Calculated properties

subsurface interstitial N under the Sc-terminated ScSi(010) surface (axes c < a < b, the most weakly bound atom of an adsorbed layer of 10.3 N atoms/nm² (6 per cell), with the others left on the surface, most stable site up to 2.15 Å deep) was studied in RPBE on rescaled rev-vdW-DF2 geometries (remark: the same calculation in rev-vdW-DF2 missed its lab check on pure metals), where its energy relative to adsorbed N equals 0.28 eV. Within RPBE on rescaled rev-vdW-DF2 geometries, interstitial N in the Cu(111) subsurface (3 N adatoms per cell (5.9 nm⁻²), the most weakly bound one moved to its preferred site between 2.15 and 4.3 Å deep while the rest remain adsorbed) (remark: the same calculation in rev-vdW-DF2 missed its lab check on pure metals; this atom moved to a lower site on the surface, so it may no longer be the most weakly bound; a whole plane shifted sideways, so it may depend on the slab's size; reference state: metastable, as a structure with two adatoms bonded lies lower) is found to have an energy relative to adsorbed N of 0.64 eV.